First-principles data

## ZrHf3C4 [Pmmm], substitutional scandium on the zirconium site, 1 in 4
r²SCAN results
energy of substitution: 0.88 eV

## N-phase NbNaO3, substitutional tantalum on the niobium site, 1 in 8
LDA results
energy of substitution: -0.65 eV

## Ga3PAsSb [P3m1], Se substituting for Sb, 1 in 4
LDA results
remark: doubtful: it includes the strain energy of another functional's geometry
energy of substitution: -0.45 eV

## 3R-MoSe2 [R3m], substitutional sulfur on the selenium site (site 2 of 2), 1 in 24
PET-MAD-S 1.6+D3(BJ) (machine-learned potential) results
energy of substitution: -0.46 eV

## Li6O2ClBr [P4/mmm], substitutional nickel on the lithium site (site 2 of 3), 1 in 18
PBEsol results
energy of substitution: 3.29 eV

## HgMgSeTe [R3m], substitutional phosphorus on the selenium site, 1 in 7
PW91 results
remark: doubtful: it includes the strain energy of another functional's geometry
energy of substitution: 1.90 eV

## Nb2Hf3C5 [C2/m], substitutional sulfur on the carbon site (site 3 of 3), 1 in 15
rev-vdW-DF2 results
remark: doubtful: it includes the strain energy of another functional's geometry
energy of substitution: -0.30 eV

## AlGaAs2 [P3m1], substitutional lead on the aluminum site (site 3 of 3), 1 in 12
rSCAN results
remark: doubtful: it includes the strain energy of another functional's geometry
energy of substitution: 2.32 eV

## TiHfSi2 [Pmn21], substitutional germanium on the silicon site (next to 3 Hf, 2 Si and 4 Ti), 1 in 16
PBEsol results
energy of substitution: 0.37 eV

## SiGe [Pm], substitutional phosphorus on the silicon site (site 4 of 4), 1 in 16
MACE-MPA-0 (machine-learned potential) results
energy of substitution: -0.08 eV

## SrBaF2Cl2 [Imma], substitutional sulfur on the chlorine site (9-fold site), 1 in 8
PBE+D3 results
remark: doubtful: it includes the strain energy of another functional's geometry
energy of substitution: 3.27 eV

## LT-PtTiGe, substitutional copper on the platinum site, 1 in 8
PBE results
energy of substitution: 2.52 eV